DFT results

- monoclinic ordered In0.5Ga0.5AlO3 [Cm]: PBEsol (remark: doubtful: the cell and its end members may not have kept one structure) formation energy referenced to the C2/m phases of GaAlO3 and InAlO3 48.98 meV/atom